Computed values

| formula | case | functional | remark | ΔE_sub of Be relative to the most stable Be state there [eV] | ΔE_int for Be (interstitial or interstitialcy, relative to the most stable Be state there) [eV] |
|---|---|---|---|---|---|
| migration of beryllium in the plane of the coincidence interface between Rh(111) and the Ti-terminated (111) face of TiN | domain-matched at 16:13 surface unit cells, 13.9° twist, TiN carrying strains of -0.4% and -0.4% | PBEsol | the same calculation in r2SCAN missed its lab check; an idealized interface | 0.00 | 1.20 |